Calculated properties

r2SCAN gives orthorhombic CuRh5Sc6 in Immm, orthorhombic a mean atoms-in-molecules (AIM) basin volume for Sc of 10.3 Å3, a mean atoms-in-molecules (AIM) basin volume for Rh of 23.7 Å3 and a mean atoms-in-molecules (AIM) basin volume for Cu of 19.0 Å3.
r2SCAN gives A-type Lu2O3 in P-3m1 a mean atoms-in-molecules (AIM) basin volume for Lu of 11.9 Å3 and a mean atoms-in-molecules (AIM) basin volume for O of 13.2 Å3.
r2SCAN gives NiAs-type chromium antimonide a mean atoms-in-molecules (AIM) basin volume for Cr of 13.0 Å3 and a mean atoms-in-molecules (AIM) basin volume for Sb of 28.7 Å3.
r2SCAN+rVV10 gives monoclinic La4Sb3Te in P2/c, monoclinic a mean atoms-in-molecules (AIM) basin volume for La of 24.5 Å3, a mean atoms-in-molecules (AIM) basin volume for Sb of 44.8 Å3 and a mean atoms-in-molecules (AIM) basin volume for Te of 43.9 Å3.